{"compound": "bare Ru(0001)", "system": "band of the Ru-O stretch of O bonded to Mo and Ru (one mode per cell) at the reacting site after the step MoO2Cl* → MoO2* + Cl* (earlier: MoO2Cl2 dissociates at its bond to Cl), 1.0 nm² cell", "method": "rev-vdW-DF2", "remark": "such values missed their lab check in r2SCAN+rVV10; the product may have lower forms", "harmonic frequency [cm⁻¹]": 379}